Computed values

BeTeS (S fraction 0.077) (F-43m), disordered solid solution | HSE06 | theoretical band gap E<sub>g</sub>: 2.68 eV
TiBi2 (Fddd), (001) surface, ending in Bi over 2 Ti | r2SCAN | WF: 4.32 eV
orthorhombic BaMgTe<sub>2</sub> (barium magnesium telluride) (Pnma), I<sub>Te</sub>, 4c site (0.13, 0.25, 0.75) | HSE06 | transition level ε(1+/0) measured from the VBM: 1.93 eV | transition level ε(1+/0) measured down from the CBM: 0.02 eV
orthorhombic GaNO<sub>2</sub>Zn<sub>2</sub> (Cmc2<sub>1</sub>), Vac<sub>O</sub> | HSE06 (remark: further charges may be stable) | transition level ε(2+/0) measured from the VBM: 1.44 eV | transition level ε(2+/0) measured down from the CBM: 1.20 eV